First-principles data

crystal & symmetry & case & theory & remark & result \\
\hline
F on O's site in amorphous Ga-Zn oxide (Ga:Zn = 1:5) & - & at an O site originally bonded to Zn at 1.90 Å, Zn at 1.95 Å, Zn at 1.99 Å, Zn at 2.06 Å & DD-PBE0 & a learned potential made the glass; not checked against measurements; one site in one model & Fermi level, counted upwards from the conduction band minimum, at which the ion takes two electrons and parts into a neutral O vacancy and a distant ion (charge +1) -0.28 eV \\
NbI5* → NbI4* + I* step on Si-terminated NbSi2(10-12) at a CH3 precoverage of 6.5 nm⁻² & - & cell cross-section 1.53 nm^2 & RPBE//rev-vdW-DF2 & the surface itself rearranges; includes a transfer of charge that depends on the cell, and is probably overstated; the barrier may be far too high, as the path may not begin at the reactant's lowest pose; the layer rearranges into a higher form than its reference, and a lower one may exist; may include a further rebuilding of the surface & activation barrier from the adsorbed reactant 4.31 eV \\
beta-gallia & C2/m & Fe incorporated on the Ga sublattice adjacent to Ge incorporated on the Ga sublattice (Fe_Ga–Ge_Ga), charge 0, spin 2, on the Ga site with 4 O at a mean 1.84 Å and the Ga site with 6 O at a mean 2.00 Å, about C1 symmetry, nucleus: O with 1 Ge at 1.73 Å, 1 Ga at 1.97 Å and 1 Fe at 2.13 Å, 2.13 Å from the atom with the most spin & r²SCAN on HSE06 geometries & - & quadrupole coupling eQVzz/h of ¹⁷O -6.37 MHz; net spin on the atom (in its Voronoi cell) 0.043 electrons \\
3C-silicon carbide & - & W incorporated on the Si sublattice (W_Si), 3C polytype, charge +1, spin 1/2, about D2d symmetry, nucleus: C with 4 Si at 1.88 to 1.89 Å, 3.63 Å from the atom with the most spin, mean of 4 alike & r²SCAN on HSE06 geometries & - & net spin on the atom (in its Voronoi cell) 0.000 electrons \\
α-aluminium oxide & R-3c & F incorporated on the O sublattice adjacent to Ge incorporated on the Al sublattice (F_O–Ge_Al), charge +1, spin 1/2, about C1 symmetry, nucleus: O with 3 Al at 1.86 to 1.98 Å and 1 Ge at 2.09 Å, 2.09 Å from the atom with the most spin & PBEsol on HSE06 geometries & this charge is never the stable one & isotropic ¹⁷O hyperfine coupling a -51.9 MHz; axial ¹⁷O hyperfine coupling b (A∥ = a + 2b) -13.6 MHz; quadrupole coupling eQVzz/h of ¹⁷O 2.43 MHz; net spin on the atom (in its Voronoi cell) 0.085 electrons \\
diniobium nitride (Nb2N) & P-31m & In incorporated on the N sublattice (In_N), most stable of the symmetry-inequivalent sites, chemical-potential limits from the pure elements or the onset of spontaneous vacancies, other compounds neglected & RPBE on r²SCAN geometries & not checked against measurements & solution energy (Nb-rich, In from bulk In) 6.36 eV; solution energy (N-rich, In from bulk In) 8.79 eV \\
diamond (carbon) & - & Al substitutional adjacent to a S substitutional (Al_C–S_C), charge 0, spin 1/2, about Cs symmetry, nucleus: S with 3 C at 1.71 to 1.72 Å and 1 Al at 2.01 Å, part of the defect and with the most spin & DD-PBE0 on HSE06 geometries & - & quadrupole coupling eQVzz/h of ³³S 33.7 MHz; net spin on the atom (in its Voronoi cell) 0.315 electrons \\
MgZnO2 & Pmc21 & Ni on Zn's site, an ordered alloy & HSE06 & this method missed its lab check on levels & emission width at 300 K (electron capture at charge +1) 0.74 eV \\
tetragonal (P42/nmc) HfO2 with Y on 6.25% of the cation sites and Mo on 3.12% of the cation sites & - & stress-free, one quasi-random Hf29Y2MoO64 cell & r²SCAN & the same calculation in r2SCAN+rVV10 missed its lab check; the tetragonal cell is distorted, and is tetragonal only on average; the cell is held, and may deform if free; functionals disagree widely & mean static permittivity (at fixed strain) 46.2; lowest principal static permittivity (at fixed strain) 20.3; middle principal static permittivity (at fixed strain) 50.8; highest principal static permittivity (at fixed strain) 67.6 \\
ordered Hf0.5Zr0.5O2 & Pc & Y incorporated on the Hf sublattice adjacent to an interstitial H atom (Y_Hf–H_i), ordered alloy, lowest-energy configuration for each charge state & DD-r²SCAN & not checked against measurements & lowest principal value of the elastic dipole (positive if it expands the crystal) (charge 0) 8.5 eV; middle principal value of the elastic dipole (positive if it expands the crystal) (charge 0) 11.8 eV; highest principal value of the elastic dipole (positive if it expands the crystal) (charge 0) 13.9 eV \\
non-crystalline In-Zn oxide of metal composition In:Zn = 1:2 & - & In atom (bonded to 5 O; to 6 O without the defect; 2.67 Å from the defect) at an O vacancy (charge +2; the missing O was bonded to 2 In and 2 Zn; nearest metals Zn at 2.3 Å, Zn at 2.3 Å, In at 2.7 Å, In at 3.0 Å and Zn at 3.0 Å) & r²SCAN & not checked against measurements; a learned potential made the glass; without the cell's charged background, about 0.2 eV higher per unit of positive charge; with the core hole its sign may differ & initial-state In 1s binding-energy shift (relative to its element's mean in the defect-free film) 0.06 eV; initial-state In 1s binding-energy shift (relative to the same atom without the defect) 0.41 eV \\
near-interfacial O_i defect in an a-HfO2/a-Al2O3 stack & - & 5.1 Å from interface 2 in a-Al2O3, bonded to 2 O for q = +2 and to 3 Al for q = -2 & HSE06 & one site in one model; a metastable level; the glass itself may hold the carrier; includes a wider rearrangement of the stack; the defect moves or rebonds away from this site; not converged with the cell's size; this method missed its lab check & transition level above valence band of amorphous HfO2 (-1/-2) 0.50 eV; transition level below conduction band of amorphous HfO2 (-1/-2) 5.05 eV; transition level above valence band of amorphous Al2O3 (-1/-2) 0.37 eV; transition level below conduction band of amorphous Al2O3 (-1/-2) 5.07 eV \\